FeAu2InO6 (C2/c)
functional: r2SCAN+U
distance between the nearest gold and oxygen atoms: 1.97 Å
distance between the nearest iron and oxygen atoms: 2.01 Å
distance between the nearest indium and oxygen atoms: 2.16 Å

C6H22N4O16P4Zn4 (P-1, triclinic)
functional: r2SCAN+rVV10
distance between the nearest nitrogen and hydrogen atoms: 1.03 Å
distance between the nearest hydrogen and carbon atoms: 1.09 Å
distance between the nearest phosphorus and oxygen atoms: 1.52 Å
distance between the nearest zinc and oxygen atoms: 1.92 Å

Ti4Rh5Cu (P4/mmm)
functional: r²SCAN
distance between the nearest titanium and rhodium atoms: 2.55 Å
distance between the nearest rhodium and copper atoms: 2.64 Å

ZrRuSb (F-43m, cubic)
functional: r²SCAN
distance between the nearest ruthenium and antimony atoms: 2.73 Å
distance between the nearest zirconium and ruthenium atoms: 2.73 Å

RaLa2Br8 (C2/m, monoclinic)
functional: r2SCAN+rVV10
distance between the nearest lanthanum and bromine atoms: 3.05 Å
distance between the nearest radium and bromine atoms: 3.36 Å

Zr6AgIn5 (Cmmm, orthorhombic)
functional: r²SCAN
distance between the nearest zirconium and indium atoms: 3.07 Å
distance between the nearest silver and indium atoms: 3.09 Å

Cu2CdGeSe2S2 (C2)
functional: r²SCAN
distance between the nearest copper and sulfur atoms: 2.27 Å
distance between the nearest germanium and sulfur atoms: 2.27 Å
distance between the nearest germanium and selenium atoms: 2.39 Å
distance between the nearest cadmium and sulfur atoms: 2.56 Å

LaAuAs2 (Pnma, orthorhombic)
functional: r²SCAN
shortest As–As distance: 2.59 Å
distance between the nearest gold and arsenic atoms: 2.70 Å
distance between the nearest lanthanum and arsenic atoms: 3.07 Å

Mg2NbIr (F-43m, cubic)
functional: r²SCAN
distance between the nearest magnesium and iridium atoms: 2.77 Å
distance between the nearest magnesium and niobium atoms: 2.77 Å

La3Ni2Ga (P21/c)
functional: r²SCAN
distance between the nearest nickel and gallium atoms: 2.42 Å
distance between the nearest lanthanum and nickel atoms: 2.72 Å

Ag7Zn2Sn2 (Cm, monoclinic)
functional: r²SCAN
shortest Zn–Zn distance: 2.75 Å
distance between the nearest silver and zinc atoms: 2.76 Å
shortest Ag–Ag distance: 2.82 Å
distance between the nearest silver and tin atoms: 2.84 Å

V3CoN (Cmcm, orthorhombic)
functional: r²SCAN
distance between the nearest vanadium and nitrogen atoms: 1.98 Å
distance between the nearest vanadium and cobalt atoms: 2.44 Å

TiGeAs (P4/nmm)
functional: r²SCAN
shortest Ge–Ge distance: 2.51 Å
distance between the nearest titanium and arsenic atoms: 2.67 Å

La4Ge5Si2 (P2/m)
functional: r²SCAN
shortest Si–Si distance: 2.37 Å
distance between the nearest germanium and silicon atoms: 2.47 Å
shortest Ge–Ge distance: 2.60 Å
distance between the nearest lanthanum and germanium atoms: 3.14 Å

C6H16I2N2Pt (C2/c, monoclinic)
functional: r2SCAN+rVV10
distance between the nearest hydrogen and carbon atoms: 1.09 Å
distance between the nearest nitrogen and carbon atoms: 1.48 Å
distance between the nearest nitrogen and platinum atoms: 2.12 Å
distance between the nearest platinum and iodine atoms: 2.61 Å

Ti3MoGa2 (P4/mmm, tetragonal)
functional: r²SCAN
distance between the nearest titanium and molybdenum atoms: 2.70 Å
distance between the nearest titanium and gallium atoms: 2.72 Å

Cd7(HPO4)2(PO4)2(SeO3)2 (P2_1/c, monoclinic)
functional: r²SCAN
distance between the nearest hydrogen and oxygen atoms: 1.00 Å
distance between the nearest phosphorus and oxygen atoms: 1.52 Å
distance between the nearest selenium and oxygen atoms: 1.69 Å
distance between the nearest cadmium and oxygen atoms: 2.17 Å

YRu6P4 (P-6m2, hexagonal)
functional: r²SCAN
distance between the nearest ruthenium and phosphorus atoms: 2.33 Å
distance between the nearest yttrium and phosphorus atoms: 2.93 Å

NaPb (I41/acd)
functional: r²SCAN
shortest Pb–Pb distance: 3.14 Å
distance between the nearest sodium and lead atoms: 3.39 Å

Sn6AsSe3S2 (C2/m)
functional: r2SCAN+rVV10
distance between the nearest tin and arsenic atoms: 2.87 Å
distance between the nearest tin and sulfur atoms: 2.87 Å
distance between the nearest tin and selenium atoms: 2.90 Å

MgTaZn2 (P4/mmm, tetragonal)
functional: r²SCAN
distance between the nearest tantalum and zinc atoms: 2.79 Å
distance between the nearest magnesium and zinc atoms: 2.80 Å

RbLiBeTe2 (I-4m2, tetragonal)
functional: r2SCAN+rVV10
distance between the nearest beryllium and tellurium atoms: 2.60 Å
distance between the nearest lithium and tellurium atoms: 2.60 Å
distance between the nearest rubidium and tellurium atoms: 3.75 Å

Cs3CaF7 (Cm, monoclinic)
functional: r²SCAN
shortest F–F distance: 1.95 Å
distance between the nearest calcium and fluorine atoms: 2.20 Å
distance between the nearest cesium and fluorine atoms: 2.86 Å

RbTlGa2Br8 (R-3, rhombohedral)
functional: r2SCAN+rVV10
distance between the nearest gallium and bromine atoms: 2.33 Å
distance between the nearest thallium and bromine atoms: 3.33 Å
distance between the nearest rubidium and bromine atoms: 3.62 Å